First-principles data

Crystal & Symmetry & Theory & Remark & Result & measured \\
\hline
Nb2H & C222 & DFT (PBEsol) & - & Poisson's ratio (Hill average) 0.402; longitudinal speed of sound in a polycrystal 5.441 km/s; transverse speed of sound in a polycrystal 2.204 km/s; elastic Debye temperature 318.3 K & - \\
AlHfO$_{6}$Sr$_{2}$ & Fm$\bar{3}$m & DFT (PBEsol) & - & Poisson's ratio (Hill average) 0.265; longitudinal speed of sound in a polycrystal 6.702 km/s; transverse speed of sound in a polycrystal 3.788 km/s; elastic Debye temperature 544.6 K & - \\
AgMoTaW & Pmmm & DFT (PBEsol) & - & Poisson's ratio (Hill average) 0.381; longitudinal speed of sound in a polycrystal 4.662 km/s; transverse speed of sound in a polycrystal 2.047 km/s; elastic Debye temperature 272.1 K & - \\
SiZn$_{3}$ & Pmmm & DFT (PBEsol) & - & Poisson's ratio (Hill average) 0.432; longitudinal speed of sound in a polycrystal 4.072 km/s; transverse speed of sound in a polycrystal 1.411 km/s; elastic Debye temperature 196.3 K & - \\
Pt$_{3}$RuSr$_{8}$ & Pm$\bar{3}$m & HISS & - & Poisson's ratio (Hill average) 0.333; longitudinal speed of sound in a polycrystal 2.981 km/s; transverse speed of sound in a polycrystal 1.493 km/s; elastic Debye temperature 154.4 K & - \\
AuLa$_{2}$Rh & Amm2 & DFT (PBEsol) & - & Poisson's ratio (Hill average) 0.373; longitudinal speed of sound in a polycrystal 3.358 km/s; transverse speed of sound in a polycrystal 1.510 km/s; elastic Debye temperature 174.2 K & - \\
TeV$_{3}$ & Pm$\bar{3}$n & DFT-LDA & - & Poisson's ratio (Hill average) 0.268; longitudinal speed of sound in a polycrystal 6.531 km/s; transverse speed of sound in a polycrystal 3.675 km/s; elastic Debye temperature 506.6 K & - \\
CaZn2P & Cm & DFT (r2SCAN) & doubtful & Poisson's ratio (Hill average) 0.390; longitudinal speed of sound in a polycrystal 4.456 km/s; transverse speed of sound in a polycrystal 1.895 km/s; elastic Debye temperature 234.1 K & - \\
SrLa2Se4 & Fd-3m & DFT (PBEsol) & - & Poisson's ratio (Hill average) 0.419 & - \\
TiMoCo2 & Cmmm & DFT (PBEsol) & - & Poisson's ratio (Hill average) 0.368; longitudinal speed of sound in a polycrystal 6.136 km/s; transverse speed of sound in a polycrystal 2.808 km/s; elastic Debye temperature 405.8 K & - \\
MgPtRhSc & F$\bar{4}$3m & DFT (r2SCAN) & - & Poisson's ratio (Hill average) 0.366; longitudinal speed of sound in a polycrystal 4.596 km/s; transverse speed of sound in a polycrystal 2.115 km/s; elastic Debye temperature 281.3 K & - \\
Mg$_{2}$NSc$_{6}$ & Fm$\bar{3}$m & DFT-LDA & - & Poisson's ratio (Hill average) 0.250; longitudinal speed of sound in a polycrystal 6.377 km/s; transverse speed of sound in a polycrystal 3.681 km/s; elastic Debye temperature 450.1 K & - \\
SnTi$_{3}$ & Pm$\bar{3}$n & DFT (PBEsol) & - & Poisson's ratio (Hill average) 0.362; longitudinal speed of sound in a polycrystal 5.271 km/s; transverse speed of sound in a polycrystal 2.448 km/s; elastic Debye temperature 317.1 K & - \\
Au$_{2}$MgTa & Pmmm & DFT (PBEsol) & - & Poisson's ratio (Hill average) 0.333; longitudinal speed of sound in a polycrystal 3.765 km/s; transverse speed of sound in a polycrystal 1.884 km/s; elastic Debye temperature 244.3 K & - \\
V3Mo & Immm & DFT (PBEsol) & - & Poisson's ratio (Hill average) 0.407; longitudinal speed of sound in a polycrystal 5.978 km/s; transverse speed of sound in a polycrystal 2.372 km/s; elastic Debye temperature 335.9 K & - \\
AgCaSb & F$\bar{4}$3m & vdW-DF-cx & - & Poisson's ratio (Hill average) 0.296; longitudinal speed of sound in a polycrystal 4.037 km/s; transverse speed of sound in a polycrystal 2.172 km/s; elastic Debye temperature 245.4 K & - \\
NiRhW$_{6}$ & Pm$\bar{3}$ & DFT (PBEsol) & - & Poisson's ratio (Hill average) 0.325; longitudinal speed of sound in a polycrystal 5.153 km/s; transverse speed of sound in a polycrystal 2.622 km/s; elastic Debye temperature 355.9 K & - \\
O$_{8}$Pb$_{6}$Si & F$\bar{4}$3m & MACE-MPA-0+D3(BJ) (machine-learned potential) & - & Poisson's ratio (Hill average) 0.276; longitudinal speed of sound in a polycrystal 2.823 km/s; transverse speed of sound in a polycrystal 1.571 km/s; elastic Debye temperature 191.5 K & - \\
BiNaSr & F$\bar{4}$3m & DFT (PBEsol) & - & Poisson's ratio (Hill average) 0.275; longitudinal speed of sound in a polycrystal 2.932 km/s; transverse speed of sound in a polycrystal 1.632 km/s; elastic Debye temperature 161.1 K & - \\
Ni$_{2}$Ti & Fd$\bar{3}$m & HSEsol & - & Poisson's ratio (Hill average) 0.328; longitudinal speed of sound in a polycrystal 6.566 km/s; transverse speed of sound in a polycrystal 3.322 km/s; elastic Debye temperature 486.3 K & - \\
Cu3AsSe4 & P-43m & hybrid DFT (HSE06) & - & Poisson's ratio (Hill average) 0.324; longitudinal speed of sound in a polycrystal 4.202 km/s; transverse speed of sound in a polycrystal 2.145 km/s; elastic Debye temperature 256.9 K & Cu3AsSe4 (I-42m): longitudinal speed of sound 3.5 km/s (298 K, ultrasound), transverse speed of sound 2.1 km/s (298 K, ultrasound); Cu3AsSe4 (sphalerite, F-43m): Debye temperature 169 K \\
F$_{6}$InMg & Fm$\bar{3}$m & hybrid DFT (HSE06) & - & Poisson's ratio (Hill average) 0.370 & - \\
AgCo$_{2}$Hf$_{8}$Mg & I4/mmm & DFT (PBEsol) & - & Poisson's ratio (Hill average) 0.299; longitudinal speed of sound in a polycrystal 3.920 km/s; transverse speed of sound in a polycrystal 2.099 km/s; elastic Debye temperature 262.3 K & - \\
MoTaW$_{2}$ & C2/m & DFT (PBEsol) & - & Poisson's ratio (Hill average) 0.304; longitudinal speed of sound in a polycrystal 5.222 km/s; transverse speed of sound in a polycrystal 2.773 km/s; elastic Debye temperature 366.3 K & - \\